Calculated properties

At the r2SCAN on r2SCAN+rVV10 geometries level, a C atom (bonded to H and 2 C; one of 2 alike) of intact adsorbed PhSH on Ru(0001) (clean surface) (adsorbed at a surface density of 0.99 × 10¹⁴ per cm²) (remark: at best metastable, as a reacted form is lower) shows a Q$_{Bader}$ of C (ground state) of -0.17 e, a Bader charge on core-ionised C, counting the hole's positive charge of -1.21 e, a core-hole-induced increase in the adsorbate's Bader electron count (overestimates CT) of 0.86 and a CLS_max − CLS_min for C 1s over like atoms (initial state) of 0.28 eV.